Computed values

crystal & symmetry & theory & result \\
\hline
La$_{2}$PdPt$_{4}$Sb$_{3}$ & No. 115 & r2SCAN & DOS at the Fermi level (SOC included) 0.46 per eV per atom \\
Ag$_{8}$Te & No. 139 & r2SCAN & DOS at the Fermi level (SOC included) 0.27 per eV per atom \\
Ca$_{2}$Pt & No. 189 & r2SCAN & DOS at the Fermi level (SOC included) 0.35 per eV per atom; cohesive energy including spin-orbit coupling 3.87 eV per atom \\
NiIr$_{3}$Sb$_{12}$ & No. 148 & r2SCAN+rVV10 & DOS at the Fermi level (SOC included) 0.30 per eV per atom \\
Hf$_{3}$NbRu$_{2}$ & No. 123 & r2SCAN & DOS at the Fermi level (SOC included) 0.63 per eV per atom; cohesive energy including spin-orbit coupling 6.65 eV per atom \\
La3RuTe2 & I4/mmm & r2SCAN+rVV10 & DOS at the Fermi level (SOC included) 0.44 per eV per atom \\
MgPtAl$_{3}$ & No. 62 & r2SCAN & DOS at the Fermi level (SOC included) 0.25 per eV per atom; cohesive energy including spin-orbit coupling 4.08 eV per atom \\
monoclinic UFeGe & - & r2SCAN & DOS at the Fermi level (SOC included) 0.65 per eV per atom \\
LaMg$_{2}$Bi$_{2}$ & No. 63 & r2SCAN+rVV10 & DOS at the Fermi level (SOC included) 0.29 per eV per atom \\
Ti$_{2}$Pd$_{6}$Pt & No. 12 & r2SCAN & DOS at the Fermi level (SOC included) 0.75 per eV per atom \\
Cr$_{2}$Pt$_{9}$Ag & No. 123 & r2SCAN & DOS at the Fermi level (SOC included) 1.10 per eV per atom \\
Ba3Pt8Zn & R3m & r2SCAN & DOS at the Fermi level (SOC included) 0.39 per eV per atom \\
MnCoIrGa & No. 216 & r2SCAN & DOS at the Fermi level (SOC included) 0.30 per eV per atom \\
Hf$_{3}$V$_{2}$Ga$_{6}$ & No. 59 & r2SCAN & DOS at the Fermi level (SOC included) 0.41 per eV per atom \\
Sc$_{13}$Os$_{3}$Br$_{16}$ & No. 58 & r2SCAN+rVV10 & DOS at the Fermi level (SOC included) 0.32 per eV per atom \\
Hf$_{6}$PtAs$_{2}$ & No. 189 & r2SCAN & DOS at the Fermi level (SOC included) 0.53 per eV per atom \\